When cubic HfRuCoGa intermetallic in F4̄3m is calculated with r2SCAN meta-GGA, the lowest optical phonon at the zone centre (negative if imaginary) is 183.9 cm⁻¹.